{"compound": "(CH3)2NNH2 adsorbed on ethylbenzene-precovered Ru(0001) (1.3 PhEt/nm²)", "system": "1.59 nm² cell, PhEt: ethylbenzene", "method": "r2SCAN+rVV10//rev-vdW-DF2", "remark": "the same calculation in rev-vdW-DF2 missed its lab check on clean surfaces; the clean surface's cell may differ in width", "change in adsorption energy from the clean surface (positive if weaker) [eV]": 0.42}
{"compound": "MoBr4 on Si-terminated Mo3Si(110) with 5.9 I atoms per nm² preadsorbed", "system": "1.35 nm² cell", "method": "optB88-vdW//rev-vdW-DF2", "remark": "the same calculation in rev-vdW-DF2 missed its lab check on clean surfaces; an adsorbed state may be short-lived; it may split as it lands; it binds differently on the clean surface", "change in adsorption energy from the clean surface (positive if weaker) [eV]": 2.96}
{"compound": "Si2Cl6 adsorbed on Ni/Si-terminated NiSi(111) precovered with 1.9 dmap per nm²", "system": "1.54 nm² cell, dmap: 1-dimethylamino-2-propoxide", "method": "optB88-vdW//rev-vdW-DF2", "remark": "the same calculation in rev-vdW-DF2 missed its lab check on clean surfaces; the layer has a lower arrangement that the search missed; the clean surface's cell may differ in width", "change in adsorption energy from the clean surface (positive if weaker) [eV]": -0.09}
{"compound": "Mo(CH2CHCH2)Cp(CO)2 adsorbed on Mo(321) precovered with 6.6 CO per nm²", "system": "1.67 nm² cell", "method": "rev-vdW-DF2", "remark": "this method missed its lab check on clean surfaces; an adsorbate's ring lies on the surface, and has nearly left its metal; an adsorbed state may be short-lived", "change in adsorption energy from the clean surface (positive if weaker) [eV]": 1.95}